First-principles data

slab model of the orthorhombic Pca21 HfO2 (101) surface (free-standing, 4 cation layers), polar axis c, with 3 H2O taken up on each face and 1 × (H⁺ taken off on the positive face and H⁺ added on the negative face) per 36 Å² cell / r2SCAN+rVV10 (remark: not checked against measurements) / surface energy (mean of both faces, relative to the crystal and free H2O at 0 K) -0.1 J/m² / energy relative to the bulk monoclinic (P21/c) phase and free H2O at 0 K -11.9 meV per cation / energy of the crystal that it was cut from relative to the bulk monoclinic (P21/c) phase 44.8 meV per cation / energy change from the bare film (per cell, taking up H2O, negative if favorable) -10.424 eV
hydrogen-covered (000-1) face of 4H-SiC with bilayer-high surface steps, reaction AlCH3(g) + H* → AlH(CH3)* (insertion in a surface bond) at a surface Si atom at a step's edge, 2.62 nm² cell / ωB97M-V//r2SCAN+rVV10 with a CCSD(T) cluster correction (remark: not checked against measurements) / adsorption energy before reaction (negative if bound) -0.42 eV / reaction energy (from the separated reactants to the product) -1.12 eV
amorphous SiO2 with 4.1 OH/nm², inhibitor layer of (dimethylamino)dimethyl(3,3,3-trifluoropropyl)silane (bound by SiMe2(C2H4CF3)(NMe2) + H* → SiC5H10F3* + C2H7N), 1.45 nm² cell / rev-vdW-DF2//r2SCAN+rVV10 (remark: r2SCAN+rVV10 missed its lab check on layers' densities and losses; one patch of a glass that a learned potential made; the slab has a lower form) / reaction energy per added molecule (from 0 to 0.7 per nm²) -1.13 eV / reaction energy per added molecule (from 0.7 to 1.4 per nm²) -0.99 eV / reaction energy per added molecule (from 1.4 to 2.1 per nm²) -0.96 eV / reaction energy per added molecule (from 2.1 to 2.8 per nm²) -0.49 eV
Ru (0001), bare, reaction Hf(OtBu)4 → C16H35HfO4* + H* (by C-H scission; Hf(OtBu)4 = tetrakis(tert-butoxo)hafnium) at a full inhibitor layer of butylphosphonic acid (bound by BuPO3H2 → PC4H10O3* + ½ H2; 5.7 per nm²), 1.57 nm² cell, gas at 10 Pa / transition-state theory on r2SCAN+rVV10 (remark: not checked against measurements; a surface atom is drawn up, over an unknown barrier; from a constrained structure, not a true saddle; its electronic state is in doubt; the final products' energy is unknown; the reference layer relaxed to a lower form; with estimated vibrations) / log10 of the net rate per site in s⁻¹, ignoring competing reactions (150 °C) -100.4 / log10 of the net rate per site in s⁻¹, ignoring competing reactions (250 °C) -82.3 / log10 of the net rate per site in s⁻¹, ignoring competing reactions (350 °C) -70.0
cubic (B1) Al0.67Sc0.33N with 4.17% cation-site Ca and 4.17% anion-site O substitution, stress-free, one quasi-random Al30Sc16Ca2N46O2 cell / DFT (LDA) (remark: not checked against measurements) / lattice constant a 4.211 Å
non-crystalline In–Ga–Zn oxide with [In]:[Ga]:[Zn] = 1:1:2, O atom (bonded to 1 In, 1 Ga and 2 Zn; 2.74 Å from the defect) at interstitial H (charge -1; as a hydroxyl; nearest metals Ga at 2.3 Å, Zn at 2.4 Å, Zn at 2.5 Å, Zn at 2.5 Å and In at 3.1 Å) / DFT-r2SCAN (remark: not checked against measurements; a learned potential made the glass; it may ionize in a larger cell; metals trap two of the electrons, and in HSE06 such forms are almost never as stable as charge +1; without the cell's charged background, about 0.2 eV higher per unit of positive charge; with the core hole its sign may differ) / initial-state O 1s binding-energy shift (relative to its element's mean in the defect-free film) -0.42 eV / initial-state O 1s binding-energy shift (relative to the same atom without the defect) -0.04 eV
hydroxylated monoclinic ZrO2(-111), with 4.5 bridging OH per nm², tetrakis(dimethylamido)hafnium adsorbed on a full inhibitor layer of butylphosphonic acid (bound by BuPO3H2 + OH* → PC4H10O3* + H2O; 4.5 per nm²), 1.33 nm² cell / r2SCAN+rVV10 (remark: the reference layer relaxed to a lower form) / shortest distance from the molecule's H to an inhibitor's H 2.10 Å / height of the precursor's Hf above the undisturbed layer's top heavy atom 1.8 Å / net Bader charge of the adsorbed molecule 0.02 e
aqueous species MoO2(C4H3O5)(OH)²⁻, distorted octahedral, singlet, ligand bound by 1 alcohol O and 2 carboxyl O; ligand, in any protonation state: L-malate / B3LYP-D4/C-PCM with no outer waters / O-H bond length of the most positive H 0.972 Å / zero-point energy 250.4 kJ/mol / coordination number of Mo 6
formation of the H⁺ fragment ion from gaseous BH2I⁺ by neutral loss of BHI / ωB97M-V//ωB97X-D3(BJ) (remark: not checked against measurements) / dissociation energy at 0 K 8.16 eV
isolated Mn atom on substrate-free 1H-WS2 single layer with two side-by-side through-thickness S divacancies / RPBE on r2SCAN+rVV10 geometries (remark: not checked against measurements; assumes that the spin changes freely) / barrier to pass through the sheet from where it lands 2.57 eV
gas-phase reaction BMe2(OCH2CF3) → BMe2 + OCH2CF3 / PBE0-D3(BJ) / B-O distance to the leaving ligand in the reactant 1.371 Å / total Wiberg-Mayer bond order to the leaving ligand 1.16 / relaxed force constant of the bond that breaks 582 N/m / Bader charge on the leaving ligand in the reactant -0.81 e / electronic dissociation energy to unrelaxed fragments 583 kJ/mol
beta-triniobium octabromide / r2SCAN+rVV10//rev-vdW-DF2 (remark: open d shells are described poorly without a U; only collinear orders in a small cell were searched) / net magnetic moment per formula unit 0.00 μB / largest atomic moment 0.22 μB
the gas-phase reaction MoOCl4 + SiCl(OSiH3)3 → Mo(OSi(OSiH3)3)Cl5, second reactant: a molecular model of a chloride; surface modeled: silica / ωB97M-V//ωB97X-D3(BJ) (remark: not checked against measurements) / activation enthalpy at 298 K (from separated reactants, singlet path) 118.9 kJ/mol
monoclinic gallium sesquioxide, C atom occupying an O lattice site, on the O site with 3 Ga neighbours at a mean 1.91 Å, net spin 1 μB at charge +3 and 0 μB at charge +2, in a metastable form at charge +3 / HISS (remark: it has rearranged away from the named sites; one charge is never the lowest (negative U); the host also self-traps holes; such values missed their lab check) / emission width at 0 K (hole capture at charge +2) 0.58 eV
the reaction Ir(C2H4)(Cp)* → Ir(C2H4)* + (Cp)* on Ir(111) / rev-vdW-DF2 (remark: the barrier may be far too high, as the path may not begin at the reactant's lowest pose; DFT didn't follow the whole path) / Ir-C distance in the transition state (breaking bond) 2.09 Å / magnitude of the transition state's imaginary frequency (rigid slab) 106 cm-1 / net Bader charge on the adsorbate in the transition state 0.08 e / zero-point correction to the forward barrier -0.02 eV
amorphous In-Ga-Zn oxide (In:Ga:Zn = 1:1:4), O atom (neighbours Ga at 1.89 Å (which has 4 O), Zn at 2.03 Å (4 O), Ga at 2.15 Å (5 O), In at 2.17 Å (5 O)), defect-free, quenched sample 3 / LAK ΔSCF on r2SCAN geometries (remark: not checked against measurements; a learned potential made the glass) / core-level O 1s binding-energy shift (relative to its element's mean in the defect-free film) 0.18 eV
dissociative electron ionisation of an isolated AlHCl molecule giving neutral AlH, Cl⁺ and 2 outgoing electrons / CCSD(T)//ωB97X-D3(BJ) (remark: not checked against measurements) / thermochemical threshold energy at 0 K 16.49 eV
the first transition state in the aqueous cleavage of the Hf-O bond of Hf(OH)3-OSi(OH)3 (a cluster model of a silicate of Hf) by H3PO4, 3 further explicit waters, etchant at 1 mol/L, a path on which the metal first binds the new group; at this point: Hf-O forms / ωB97M-V/SMD//B3LYP-D4 / Hf-O Wiberg bond order (bond to the leaving group) 0.79 / intrinsic atomic orbital charge on the central Hf 1.82 e / intrinsic atomic orbital charge on the leaving O -0.94 e / Hf-O Wiberg bond order (forming bond) 0.06
Si–O bond cleavage in Si(OSiH3)2F-OSiH3 (SiO2 cluster model) by HF with HCl in aqueous solution, 3 further explicit waters, etchant at 1 mol/L, its parts already together, associative path / ωB97M-V/SMD//B3LYP-D4 (remark: this method missed its lab check) / gas-phase electronic part of the Gibbs energy barrier at 25 °C -36.0 kJ/mol / continuum solvation part of the Gibbs energy barrier at 25 °C 16.1 kJ/mol / zero-point part of the Gibbs energy barrier at 25 °C 16.6 kJ/mol / thermal enthalpy part of the Gibbs energy barrier at 25 °C -3.0 kJ/mol / entropic (-TΔS) part of the Gibbs energy barrier at 25 °C 66.3 kJ/mol
AlN(10-10), with one F on each top Al and one H on each top N, after replacing 2.2 N per nm² by 3 F each, removal of one surface atom as AlF3(g), 0.93 nm² cell / rev-vdW-DF2//r2SCAN+rVV10 (remark: not checked against measurements; a rebuilt layer, which a real surface needn't reach; an upper bound) / removal energy (at the easiest site found, with any ligands taken from the surface) 2.11 eV
interstitial H near the interface of pseudomorphic Si0.75Ge0.25 on Si(001), 1.3 Å into the Si from interface 1, bonded to 2 Si at charge +1, bonded to 1 Si at charge -1 / HISS (remark: one site in one model; shallow levels aren't counted) / stable charge with the Fermi level at the VBM of Si0.75Ge0.25 1 e / stable charge with the Fermi level at the CBM of Si0.75Ge0.25 -1 e
pseudomorphically strained Pt thin film on an adsorbate-free W-terminated WC(0001) substrate / RPBE (remark: the same calculation in r2SCAN+rVV10 missed its lab check on wetting) / energy per atom to add monolayer 1 from the unstrained bulk metal (negative if it wets) -1.08 eV / energy per atom to add monolayer 2 from the unstrained bulk metal -0.21 eV / energy per atom to add monolayer 3 from the unstrained bulk metal 0.26 eV / change in surface energy from the first monolayer, against the bulk metal -2.37 J/m² / binding energy per atom of the first monolayer against free atoms (positive if bound) 5.91 eV
H-capped (001) face of silicon with 2×1 periodicity, band of the bend of H bonded to two Si (the lower in wavenumber of 2 such; one mode per cell) at the reacting site after the step H* + H* → H2(g) (with both atoms from the first of two neighbouring top atoms that aren't dimerised (SiH-H and SiH-H); each site atom also has an outer H), 2.4 nm² cell / DFT-PBEsol (remark: not checked against measurements; the product may have lower forms) / infrared intensity (per cell, field normal to the surface) 0.0 km/mol
missing O atom near the interface of amorphous Al2O3 with amorphous In3GaZn2O8, 1.3 Å into the amorphous In3GaZn2O8 from interface 1, total charge +2, reaction: H in the O vacancy + H on a nearby anion → the vacancy + H2 / HISS + transition-state theory with a kT/h prefactor (remark: one path at one site in one model; not checked against measurements) / log10 of the zero-point-corrected forward rate per second (at 125 °C) -2.4 / log10 of the zero-point-corrected forward rate per second (at 400 °C) 4.1 / log10 of the zero-point-corrected reverse rate per second (at 125 °C) 6.2 / log10 of the zero-point-corrected reverse rate per second (at 400 °C) 9.2
non-crystalline In-Ga oxide of metal composition In:Ga = 1:2, 108 O atoms, defect-free, quenched sample 1 / DFT-r2SCAN (remark: such values missed their lab check; a learned potential made the glass) / mean size of the quadrupole coupling C_Q of ¹⁷O (over all) 4.32 MHz / mean size of the quadrupole coupling C_Q of ¹⁷O (over the 76 bonded to 3 metals) 5.07 MHz / mean size of the quadrupole coupling C_Q of ¹⁷O (over the 32 bonded to 4 metals) 2.55 MHz
aqueous oxidation of the Ge-Ge bond of Ge(SiH3)2(OH)-GeH3 (a cluster model of SiGe) by HO2⁻, 3 further explicit waters, etchant at 1 mol/L, an alternative to the lowest path found, multistep oxidation / r2SCAN-D4/SMD//B3LYP-D4 (remark: this method missed its lab check; ωB97M-V's barriers for Ge and SiGe are far above those from measured etch rates) / Gibbs energy barrier at 25 °C (largest rise from the reactants or any minimum reached first) 39.2 kJ/mol
β-trisilicon tetranitride, Ta atom occupying a Si lattice site / DD-RSH-CAM (remark: this charge state isn't settled) / distance from the Ta atom to its nearest neighbour, N (charge +1) 1.90 Å / displacement of the Ta atom from the lattice site (charge +1) 0.12 Å / distance from the Ta atom to its nearest neighbour, N (charge 0) 1.94 Å / displacement of the Ta atom from the lattice site (charge 0) 0.23 Å / distance from the Ta atom to its nearest neighbour, N (charge -1) 1.96 Å / displacement of the Ta atom from the lattice site (charge -1) 0.35 Å
amorphous Al2O3 with 7.2 OH/nm², reaction O-H* + MoO2Cl2 → O-MoO2Cl* + HCl at a full inhibitor layer of hexamethyldisilazane (bound by SiMe3(NHSiMe3) + H* → SiC3H9* + SiC3H11N; 2.7 per nm²), 1.11 nm² cell / rev-vdW-DF2//r2SCAN+rVV10 (remark: not checked against measurements; one patch of a glass that a learned potential made; the slab has a lower form) / reaction energy (from the separated reactants to the separated products) 0.39 eV
bare TiN(100), (cyclopentadienyl)tris(dimethylamido)hafnium adsorbed, 1.16 nm² cell / transition-state theory on rev-vdW-DF2//r2SCAN+rVV10 (remark: not checked against measurements; crowded by its periodic images) / Arrhenius activation energy of molecular desorption (250 °C) 1.53 eV / log10 of the rate constant of molecular desorption in s⁻¹ (150 °C) 5.0 / log10 of the rate constant of molecular desorption in s⁻¹ (250 °C) 8.5 / log10 of the rate constant of molecular desorption in s⁻¹ (350 °C) 10.8 / log10 of the rate constant of molecular desorption in s⁻¹ (450 °C) 12.5
zinc-blende SiGe (F-43m), vacancy of Si, an ordered alloy, charge +1, spin 1/2, about C3v symmetry, nucleus: Ge with 3 Si at 2.40 to 2.42 Å, 3.78 Å from the atom with the most spin, mean of 3 alike / PBEsol on HSE06 geometries (remark: sensitive to the k-mesh; rough, as it's sensitive to the k-mesh; the isotropic part lacks core polarization) / isotropic ⁷³Ge hyperfine coupling a -17.3 MHz / axial ⁷³Ge hyperfine coupling b (A∥ = a + 2b) -1.62 MHz
gas-phase dissociative ionization e⁻ + InMe(OH)2 → In(OH)2⁺ + CH3 + 2 e⁻ / CCSD(T)//ωB97X-D3(BJ) (remark: not checked against measurements) / thermochemical threshold energy at 0 K 10.40 eV
gas-phase dissociative electron attachment e⁻ + WO2(NMe2)2 → WO(NMe2)2 + O⁻ / PBE0-D3(BJ)//ωB97X-D3(BJ) (remark: not checked against measurements) / thermochemical threshold energy at 0 K 5.76 eV